Calculated properties

Q: What does HSE06 + spin-orbit coupling give for n-type conduction in ε-hafnium dihydride?
A: The max. power factor/τ (T = 300 K) is 0.92 ×10¹⁰ W/(m K² s), the max. power factor/τ (T = 600 K) is 4.9 ×10¹⁰ W/(m K² s) and the max. power factor/τ (T = 900 K) is 13 ×10¹⁰ W/(m K² s).

Q: What does r²SCAN give for NbBa3F10 (Cmcm)?
A: The Nb–F nearest-neighbor distance is 2.01 Å and the Ba–F nearest-neighbor distance is 2.61 Å.

Q: What does r²SCAN give for PtMgBi2O6 (P21/c) (at 300 kelvin)?
A: The median mean free path Λ of thermal energy carriers is 45 nm, the κ-weighted median phonon speed is 2.3 km s⁻¹ and the median relaxation time τ of the heat carriers is 19 ps.

Task: estimate the HSE06 + spin-orbit coupling result for Ca3BiAs (Pmmn).
Answer: σaa/τ at zero doping and T = 600 K 0.0010 ×10¹⁸ per Ω m s, σaa/τ at zero doping and T = 900 K 0.037 ×10¹⁸ per Ω m s, undoped electrical conductivity over relaxation time along the b axis at 600 K 0.00079 ×10¹⁸ per Ω m s, undoped electrical conductivity over relaxation time along the b axis at 900 K 0.025 ×10¹⁸ per Ω m s, c-axis electrical conductivity per relaxation time σ/τ of the undoped material at 600 K 0.00081 ×10¹⁸ per Ω m s and c-axis electrical conductivity per relaxation time σ/τ of the undoped material at 900 K 0.034 ×10¹⁸ per Ω m s

Task: estimate the HSE06 + spin-orbit coupling result for holes in the valence band of Cu2La2O2TeSe (P4mm).
Answer: maximum S²σ/τ at 600 K for abs(S) ≥ 100 μV/K 15 ×10¹⁰ W/(m K² s)

Q: What does r2SCAN+rVV10 give for indium monosulfide (P63/mmc)?
A: The vibrational free energy at 50 K is 33 meV per atom, the vibrational free energy at 100 K is 28 meV per atom, the vibrational free energy at 200 K is 8 meV per atom, the vibrational free energy at 298 K is -23 meV per atom, the vibrational free energy at 600 K is -160 meV per atom and the vibrational free energy at 1000 K is -400 meV per atom.

Task: estimate the r²SCAN result for ZnMg2P2 (P3m1) (remark: signs depend on the cell's orientation).
Answer: piezoelectric matrix element e15 (stress-charge form) -0.74 C/m², piezoelectric matrix element e22 (stress-charge form) -0.01 C/m², piezoelectric matrix element e31 (stress-charge form) 0.55 C/m² and piezoelectric matrix element e33 (stress-charge form) -2.10 C/m²

Q: What does r2SCAN+U+rVV10 give for CsVI3 (P63/mmc)?
A: The V–I nearest-neighbor distance is 2.86 Å and the Cs–I nearest-neighbor distance is 4.05 Å.